DFT results

Compound, System, Theory, Remark, Charge state with the lowest formation energy at every Fermi level in the In0.5Ga0.5As gap [e]
Ga dangling bond (backed by three As) with added F near the interface of Al2O3 on In0.5Ga0.5As(110), "d = 1.1 Å into In0.5Ga0.5As, measured from interface 1 (Al2O3 on the upper (110) face of In0.5Ga0.5As)", r²SCAN, one site in one model; shallow levels aren't counted; a lower structure may be missing; the passivant also bonds to other atoms, 0.00